DFT results

We ran r2SCAN+rVV10 on the (021) surface of LuCrB4 (Cmmm) (no spin) and found that its surface energy γ is 3.37 J m-2.
When a (3 3 1) slab of TiWTc$_2$ (Fm$\bar{3}$m) is calculated with DFT (r2SCAN), the surface energy γ is 3.38 J m-2.
We ran DFT (r2SCAN) on Y3Tl (Pm-3m) and found that its enthalpy of formation is -0.25 eV atom⁻¹.
When a (01$\bar{1}$2) slab of Lu$_2$Rh$_3$Ge (R$\bar{3}$m) is calculated with DFT (r2SCAN), the E$_{vac}$ − E$_F$ is 3.87 eV.
We ran PBE0 on olivine-type NaGdGeO$_4$ and found that its calculated minimum direct energy gap is 6.26 eV, its calculated E$_g$ (with SOC) is 6.16 eV, its mass density is 5.25 g cm⁻³ and its formation energy ΔE$_{cp}$ relative to the most competing phases is -32 meV atom⁻¹.
When a Cu dopant on a Hg site in Mg$_2$HgSe$_3$ (Cc) is calculated with r2SCAN+rVV10, against HSE06's band edges, the acceptor charge transition level referenced to the VBM is 1.44 eV, the ionization energy of the deepest defect level, measured from the nearer band edge is 0.76 eV, the defect-related photoluminescence (PL) peak energy is 0.51 eV and the classical carrier capture barrier ΔE$_b$ is 0.26 eV.
When a (1 0 0) slab of Y$_2$Ni$_{21}$B$_6$ (Fm$\bar{3}$m) is calculated with DFT (r2SCAN), the surface energy γ is 2.25 J m-2.
When NaPO$_3$NH$_3$ (P6$_3$) is calculated with DFT (r2SCAN), the calculated electronic band gap is 5.90 eV.
We ran DFT (r2SCAN) on WAs$_2$ (C2/m) and found that its cell volume per atom is 17.0 Å³ per atom.
We ran DFT (r2SCAN) on a (1 1 $\bar{1}$) slab of ordered AgGaTe$_{0.5}$Se$_{1.5}$ (C2) and found that its surface energy γ is 0.32 J m-2.
We ran r2SCAN+rVV10 on Ti7Bi (Cmmm) and found that its mass density is 6.22 g cm⁻³, its formation energy ΔE$_{cp}$ relative to the most competing phases is 55 meV atom⁻¹, its atomisation energy per atom is 4.67 eV atom⁻¹ and its density of states at the Fermi level is 0.90 per eV per atom.
We ran the study of adsorption in HSE06+D4 (starting from r2SCAN+rVV10's structures) on the (100) surface of Sr2Bi2Se5 (Pnma) (slab: large) and found that its CO adsorption energy (HSE06+D4) is -0.36 eV.
We ran hybrid DFT (HSE06) on CaRe$_2$O$_8$ (P$\bar{3}$m1) and found that its calculated minimum direct energy gap is 5.53 eV.
When Sm2Co15Ga2 (R-3m) is calculated with DFT (r2SCAN), the bulk modulus K is 157 GPa.
We ran DFT (r2SCAN) on Y$_2$Zn$_2$Te (R$\bar{3}$m) and found that its mass density is 5.98 g cm⁻³, its formation energy ΔE$_{cp}$ relative to the most competing phases is 5 meV atom⁻¹, its atomisation energy per atom is 3.59 eV atom⁻¹ and its density of states at the Fermi level is 0.76 per eV per atom.
We ran r2SCAN+rVV10 on Sm$_2$Au$_2$Cd (P4/mbm) and found that its cell volume per atom is 23.9 Å³ per atom.